## CdCr2S4 (I4_1/amd, No. 141), antimony-on-cadmium substitution (SbCd), substituted fraction x = 1/4
LDA results
remark: doubtful: the moment doesn't fit the electron count, so bands are partly filled on this k-mesh
net spin moment of the cell: 24.78 μB
largest spin moment on one atom: 3.328 μB

## NpAsS (P4/nmm)
PET-OMat-S (machine-learned potential) results
volume: 20 Å³/atom

## Bi3SbS6, (110)-cut slab, ca. 8 Å thick, in the ordered crystal's own setting, outermost S sites occupied by Te
GGA-PBEsol results
ionization energy: 5.0 eV

## Fe2Si8As3P5 (P1, No. 1)
M06-HF results
onset of strong absorption (10 per μm): 6.223 eV
reflectance at 589 nm: 23.45 %
refractive index at 589 nm: 2.878
extinction coefficient at 589 nm: 0.000
refractive index at 193 nm: 4.512
extinction coefficient at 193 nm: 0.326

## RhNiP (P31m, No. 157), arsenic-on-phosphorus substitution (AsP) (3-fold site), substituted fraction x = 1/9
r²SCAN results
density of states within about 0.4 eV of the Fermi level: 0.424 states/eV per atom

## GeTe2, (001)-cut slab, ca. 12 Å thick
GGA-PBEsol results
electron affinity: 4.9 eV

## BaIr2Sn2, (010) film, about 12 Å thick (on the ordered crystal's own axes)
GGA-PBEsol results
density of states within about 0.2 eV of the Fermi level: 0.540 states/eV per atom

## MgHg3SeTe3 (R3m), (11-20) surface, 6.8 Å film
HSE results
theoretical smallest direct gap: 1.685 eV

## SbSe2 (C2/m, No. 12)
rev-vdW-DF2 results
energy of formation: -0.2 eV/atom

## Y6BiP2Te3 (P-1), neutral H interstitial, 36-atom cell, from the pure elements
r²SCAN results
defect formation energy: 0.1 eV

## TiCo2Al2 (I4/mmm, No. 139), neutral aluminum-on-cobalt antisite (AlCo), supercell size: 25 atoms
GGA-PBEsol results
density of states within about 0.4 eV of the Fermi level: 0.898 states/eV per atom
spin polarisation near the Fermi level: -22.86 %
net spin moment of the cell: 9.478 μB
largest spin moment on one atom: 1.237 μB

## Ta3NbW8 (P3m1, No. 156), neutral tungsten-site vacancy (VW) (site 1 of 8), supercell size: 36 atoms
mBEEF results
density of states within about 0.4 eV of the Fermi level: 0.570 states/eV per atom

## Zr3Ti3Sn2Si (P-62m, No. 189), hafnium-on-zirconium substitution (HfZr), substituted fraction x = 1/9
r2SCAN+rVV10 results
remark: doubtful: it includes the strain energy of another functional's geometry
substitution energy: 0.3 eV

## CoGa2 (P2_1/m, No. 11)
r²SCAN results
lattice constant a: 3.719 Å
lattice constant b: 10.36 Å
lattice constant c: 6.551 Å

## La3PdZn(100) slab (C2/m, No. 12), thickness t = 8.2 Å
r²SCAN results
work function: 2.7 eV

## GaAl2N2P(11-20) slab (P3m1, No. 156), thickness t = 8.3 Å
r²SCAN results
electron affinity: 4.0 eV